DFT results

Ta_Hf in hafnium dioxide (HfO2) (Pca21) (spin-polarized, total moment 0 μB at charge state +1 and 1 μB at charge state 0) was studied in HISS (remark: such values missed their lab check), where its free-to-bound emission linewidth at 0 K (electron capture in charge state +1) equals 0.55 eV and its FWHM at 0 K of the luminescence from hole capture by a centre of charge 0 equals 0.57 eV.